formula; symmetry; experiment; method; result
rock salt strontium oxide; Fm-3m, No. 225; shear modulus 59 GPa (cubic, polycrystal, 293 K), Young's modulus 142.3 GPa (300 K, Hill average of single-crystal elastic constants), C11 170 GPa (298 K), C12 47 GPa, C44 55.87 GPa (rock salt, 298 K); DFT-PBEsol; "shear modulus (Hill average) 59.46 GPa; Young's modulus (Hill average) 147.3 GPa; elastic constant C11 185.5 GPa; elastic constant C12 47.95 GPa; elastic constant C44 53.95 GPa"
HfPdAgAl; F-43m, No. 216; -; GAM; lowest optical phonon at the zone centre (negative if imaginary) 122.3 cm⁻¹
Sc3Si; Pm-3m, No. 221; -; TPSS; "density of states within about 0.2 eV of the Fermi level 1.606 states/eV per atom; mean Fermi velocity 2.261 10⁵ m/s"
Cu2Ti4SbP5; Fmm2, No. 42; -; PET-OMAD-S (machine-learned potential); volume 14.8 Å³ per atom
Li4TiSnO6; C2/m, No. 12; -; DFT-r2SCAN; "hole mass (harmonic mean over directions) 1.398 m_e; highest zone-centre vibration of the computed cell 693.4 cm⁻¹"
CsZnInBr2Cl4; C2, No. 5; -; PET-OMAD-S (machine-learned potential); formation energy -1.31 eV per atom
SrHfIr2Al; I-4m2, No. 119; -; LAK; computed band gap 0.00 eV
TiMoAl; P63/mmc; -; DFT-r2SCAN; resistivity times mean free path, ρλ (along c) 17.18 10⁻¹⁶ Ω m²